Simulation summary

## Nb2W2CN3 in Pm
hybrid DFT (HSE06) results
D(E) averaged from about 0.2 eV below to about 0.2 eV above E$_{F}$: 0.191 states/eV per atom

## tetragonal ZrMo$_{3}$Ge$_{2}$ in I4mm
r²SCAN+SOC results
D(E) averaged from about 0.2 eV below to about 0.2 eV above E$_{F}$: 0.423 states/eV per atom

## trigonal Zr$_{2}$Ru in P$\bar{3}$m1, on the lattice of Ta2Ru
rev-vdW-DF2 results
D(E) averaged from about 0.2 eV below to about 0.2 eV above E$_{F}$: 1.048 states/eV per atom

## trigonal NbSnS$_{2}$Se$_{2}$ in P$\bar{3}$m1, +2.4% biaxial strain in the (0001) plane, other dimensions held
DFT (LDA) results
D(E) averaged from about 0.2 eV below to about 0.2 eV above E$_{F}$: 0.381 states/eV per atom
E$_{strain}$: 12.62 meV per atom
average in-plane stress (tensile positive): 3.930 GPa

## 1T-VTe$_{2}$, +6.75% shear strain between [1-100] and [11-20]
HSE06+D3(BJ) results
D(E) averaged from about 0.2 eV below to about 0.2 eV above E$_{F}$: 0.276 states/eV per atom
degree of spin polarisation around E$_{F}$: 50.10 %
maximum local spin moment: 1.645 Bohr magnetons
E$_{strain}$: -9.911 meV per atom
τ: 0.012 GPa

## orthorhombic Ni$_{2}$AgSn in Cmcm
r²SCAN-L results
D(E) averaged from about 0.2 eV below to about 0.2 eV above E$_{F}$: 0.546 states/eV per atom

## AgZrZn2 in P4/mmm
WC results
D(E) averaged from about 0.2 eV below to about 0.2 eV above E$_{F}$: 0.560 states/eV per atom
average Fermi velocity: 5.747 10⁵ m/s

## orthorhombic Fe$_{5}$Sn in Cmmm
DFT-PBEsol results
D(E) averaged from about 0.2 eV below to about 0.2 eV above E$_{F}$: 0.989 states/eV per atom
degree of spin polarisation around E$_{F}$: -31.86 %
G$_{VRH}$: 62.26 GPa
E$_{Hill}$: 165.1 GPa
maximum local spin moment: 2.493 Bohr magnetons
isotropic Poisson ratio (VRH): 0.326

## Ti3Au in I4/mmm, on the lattice of Ti3Cu
TPSS results
D(E) averaged from about 0.2 eV below to about 0.2 eV above E$_{F}$: 1.316 states/eV per atom

## Sc2ZnAl in P4/mmm, +2% biaxial strain in the (110) plane
WC results
D(E) averaged from about 0.2 eV below to about 0.2 eV above E$_{F}$: 0.673 states/eV per atom
average Fermi velocity: 3.387 10⁵ m/s

## tetragonal BaMg$_{2}$InGa in I4mm
hybrid DFT (HSE06) results
D(E) averaged from about 0.2 eV below to about 0.2 eV above E$_{F}$: 0.428 states/eV per atom

## cubic V$_{2}$MnFe in Fm$\bar{3}$m
r²SCAN+SOC results
remark: doubtful
D(E) averaged from about 0.2 eV below to about 0.2 eV above E$_{F}$: 0.460 states/eV per atom
maximum local spin moment: 2.922 Bohr magnetons
magnitude of the largest atomic orbital magnetic moment: 0.038 Bohr magnetons